* (100)-oriented As$_{2}$Fe$_{4}$Y surface (P4$_{2}$/mnm), 3.6 Å film: MS-PBEl magnetic moment per atom 1.25 μB/atom
* (11-20)-oriented MgPd$_{4}$ScSn$_{2}$ surface (R-3m), 4.6 Å film: DFT (PBEsol) WF 4.03 eV
* ZrAg3S4 (P-43m), neutral Ag-on-Zr antisite, 32-atom cell, from the pure elements: SevenNet-0 (machine-learned potential) energy of formation 6.78 eV
* AlGa$_{2}$Mn$_{3}$ (Cmmm), neutral Mn monovacancy (next to 4 Al, 4 Ga and 4 Mn), 36-atom cell: r2SCAN meta-GGA average outward relaxation of the first-neighbor shell around the defect -0.016 Å, largest displacement of a host atom 0.063 Å